DFT results

1. ordered In0.6Ga0.4P (space group I-4m2, tetragonal): LDA mean electron effective mass 0.06 electron masses
2. Zr3Si2GeN8 (space group Cm, monoclinic), at 10 GPa: LAK mean electron effective mass 0.32 electron masses
3. Ba2Si3O8 (space group P21): PBEsol mean electron effective mass 0.45 electron masses
4. AlSeCl7 (space group P1, triclinic): rev-vdW-DF2 (remark: doubtful) mean electron effective mass 4.43 electron masses
5. C11H15CuCl2N2O2 (space group P1, triclinic), at 4 GPa: LDA (remark: doubtful) mean electron effective mass 3.10 electron masses
6. Al2InP3 (space group C2/m, monoclinic), at 1 GPa: LDA (remark: doubtful) mean electron effective mass 0.23 electron masses
7. ilmenite-type ZnGeO3 (space group R-3, rhombohedral): PBEsol mean electron effective mass 0.23 electron masses
8. InS (space group Pnnm, orthorhombic): BLYP mean electron effective mass 0.34 electron masses [experimental value: electron mass 0.4 m_e (orthorhombic)]
9. Ga2ZnS4 (space group P-3m1, trigonal), at 2 GPa: HSE06+D3 mean electron effective mass 0.25 electron masses
10. Cu2Rb2STe (space group Amm2, orthorhombic): EV93 mean electron effective mass 0.42 electron masses
11. La6BiSbO6 (space group Cm): PBEsol mean electron effective mass 0.83 electron masses
12. SbOBr (space group P4/nmm, tetragonal), +4.5% (001) biaxial strain, out-of-plane dimension fixed: OFR2 mean electron effective mass 0.34 electron masses
13. BaPbSn2O6 (space group Pmm2): PBEsol mean electron effective mass 0.23 electron masses
14. In3KI4 (space group Cmmm, orthorhombic): r2SCAN (remark: doubtful) mean electron effective mass 0.31 electron masses
15. C8H6Te2 (space group P2_1/c, monoclinic), at 2 GPa: rVV10 (remark: doubtful) mean electron effective mass 1.46 electron masses
16. ordered MgS0.125Se0.875 (space group P3m1, trigonal): r2SCAN mean electron effective mass 0.23 electron masses